{"formula": "Sn7C", "sg": "P-43m", "xc": "GFN1-xTB (tight binding)", "volume [Å^3/atom]": 28.1}
{"formula": "Nb6C2N", "sg": "P312", "xc": "PET-MAD-S 1.6 (machine-learned potential)", "isotropic aggregate V_S [km/s]": 2.959, "Debye temperature from elastic constants [K]": 411.7}
{"formula": "Sb2Se3", "case": "sheet", "xc": "HSE06", "EA [eV]": 4.17}
{"formula": "fluorite-type CoSi2", "sg": "Fm-3m", "case": "neutral Si_Co, 24 atoms per supercell", "xc": "PBE", "mean outward relaxation of the nearest neighbours around the defect [Å]": 0.142, "largest host-atom relaxation distance [Å]": 0.142}